Computed values

When an O atom (neighbours Zn at 2.09 Å (which has 4 O), In at 2.19 Å (5 O), In at 2.25 Å (5 O), In at 2.31 Å (4 O); 2.42 Å from the defect) at an O vacancy holding one H (charge -1; as H on metal; the missing O was bonded to 2 In and 2 Zn; nearest metals Zn at 1.8 Å, Zn at 1.9 Å, In at 2.1 Å, In at 2.6 Å and Zn at 3.7 Å) in amorphous InGaZnO_x (In/Ga/Zn molar ratio 3/1/1) is calculated with DFT (r2SCAN) (remark: not checked against measurements; a learned potential made the glass; it may ionize in a larger cell; metals trap two of the electrons, and in HSE06 such forms are almost never as stable as charge +1; without the cell's charged background, about 0.2 eV higher per unit of positive charge; with the core hole its sign may differ), the O 1s binding energy shift without final-state effects, relative to the O average in the defect-free film is 0.11 eV and the O 1s BE shift (initial state only, same atom, defective minus pristine) is 0.32 eV.